Calculations on the surface reaction of adsorbed Si3H8 with adsorbed F, giving adsorbed SiH3SiH2SiH2 and HF, on Si-terminated tetragonal MoSi2(112) carrying 14.5 pre-adsorbed F per nm² (1.24 nm² of surface per periodic cell) with rev-vdW-DF2 (remark: the layer has a lower arrangement that the search missed; the barrier may be far too high, as the path may not begin at the reactant's lowest pose; the surface itself rearranges; the layer rearranges into a higher form than its reference, and a lower one may exist; may include a further rebuilding of the surface) yield a r(Si···H) of the scissile bond in the transition structure of 2.00 Å, a TS H···F distance (bond formation) of 1.14 Å, an imaginary frequency of the transition state (magnitude, rigid slab) of 555 cm⁻¹, a net adsorbate charge at the transition state from Bader analysis of -0.03 e and a ΔZPE‡ (forward) of -0.07 eV.
With rev-vdW-DF2, we obtain for SiH3Cl* → SiH2Cl* + H* over RuSi(110) in the CsCl structure type, Ru/Si-terminated, carrying 3.1 PF3/nm² (0.97 nm² of surface per periodic cell) a r(Si···H) of the scissile bond in the transition structure of 3.24 Å, an imaginary frequency of the transition state (magnitude, rigid slab) of 439 cm⁻¹, a net adsorbate charge at the transition state from Bader analysis of -0.21 e and a ΔZPE‡ (forward) of -0.07 eV.
With rev-vdW-DF2, we obtain for the reaction SiHCl3* → SiCl3* + H* on Si-terminated tetragonal WSi2(112) precovered with 4.0 N(CH3)2 per nm² (1.24 nm² cell) (remark: the barrier may be too low, as DFT didn't follow the whole path) a r(Si···H) of the scissile bond in the transition structure of 2.10 Å, an imaginary frequency of the transition state (magnitude, rigid slab) of 410 cm⁻¹, a net adsorbate charge at the transition state from Bader analysis of -0.63 e and a ΔZPE‡ (forward) of -0.14 eV.
Calculations on the reaction SiH2N(CH3)2* → SiHN(CH3)2* + H* on Co/Si-terminated CoSi2(110) with rev-vdW-DF2 yield a r(Si···H) of the scissile bond in the transition structure of 2.18 Å, an imaginary frequency of the transition state (magnitude, rigid slab) of 405 cm⁻¹ and a net adsorbate charge at the transition state from Bader analysis of 0.20 e.
Calculations on the reaction Si2H6* → SiH3SiH2* + H* on Si-terminated TaSi2(10-12) precovered with 6.5 I per nm² (1.53 nm² cell) with rev-vdW-DF2 (remark: the surface itself rearranges; the layer rearranges into a higher form than its reference, and a lower one may exist; the search may have missed a lower arrangement of the layer) yield a r(Si···H) of the scissile bond in the transition structure of 1.94 Å, an imaginary frequency of the transition state (magnitude, rigid slab) of 177 cm⁻¹, a net adsorbate charge at the transition state from Bader analysis of -0.56 e and a ΔZPE‡ (forward) of -0.06 eV.
With rev-vdW-DF2, we obtain for the elementary step cyclo[C(CH3)N(CH3)SiH2N(CH3)]* → cyclo[C(CH3)N(CH3)SiHN(CH3)]* + H* on NiSi(010) with mixed Ni/Si termination (lattice setting b < a < c) a r(Si···H) of the scissile bond in the transition structure of 2.51 Å, an imaginary frequency of the transition state (magnitude, rigid slab) of 241 cm⁻¹, a net adsorbate charge at the transition state from Bader analysis of -1.01 e and a ΔZPE‡ (forward) of -0.07 eV.
With rev-vdW-DF2, we obtain for the bond scission of adsorbed SiH2 that gives SiH* and H* on platinum (111) (remark: the saddle is mainly another motion than the bond's breaking) a r(Si···H) of the scissile bond in the transition structure of 1.52 Å, an imaginary frequency of the transition state (magnitude, rigid slab) of 138 cm⁻¹, a net adsorbate charge at the transition state from Bader analysis of 1.03 e and a ΔZPE‡ (forward) of -0.03 eV.
With rev-vdW-DF2, we obtain for the decomposition of chemisorbed or physisorbed SiHF2 to surface-bound SiF2 and H on Si/Ti-terminated Ti5Si3(0001) (remark: the program warned about an electronic state) a r(Si···H) of the scissile bond in the transition structure of 2.17 Å, an imaginary frequency of the transition state (magnitude, rigid slab) of 585 cm⁻¹, a net adsorbate charge at the transition state from Bader analysis of -1.21 e and a ΔZPE‡ (forward) of -0.06 eV.
With rev-vdW-DF2, we obtain for the reaction SiH2Cl2* → SiHCl2* + H* on Ni-terminated δ-Ni2Si(100) (axes b < a < c) precovered with 2.9 PF3 per nm² (1.05 nm² of surface per periodic cell) (remark: the layer rearranges into a higher form than its reference, and a lower one may exist) a r(Si···H) of the scissile bond in the transition structure of 2.10 Å, an imaginary frequency of the transition state (magnitude, rigid slab) of 440 cm⁻¹, a net adsorbate charge at the transition state from Bader analysis of -0.05 e and a ΔZPE‡ (forward) of -0.04 eV.
With rev-vdW-DF2, we obtain for H loss from Si3H8* to form SiH3SiHSiH3* and H* on the Si-terminated (111) facet of C54-type TiSi2 already bearing 8.8 Br adatoms per nm² (1.36 nm² of surface per periodic cell) (remark: the layer has a lower arrangement that the search missed; the surface itself rearranges; counts from the reactant's rearranged layer; the top may be too high, as its layer is in a higher form than the reactant's; the search may have missed a lower arrangement of the layer; may include a further rebuilding of the surface; the layer is metastable) a r(Si···H) of the scissile bond in the transition structure of 2.03 Å, an imaginary frequency of the transition state (magnitude, rigid slab) of 826 cm⁻¹, a net adsorbate charge at the transition state from Bader analysis of -0.29 e and a ΔZPE‡ (forward) of -0.06 eV.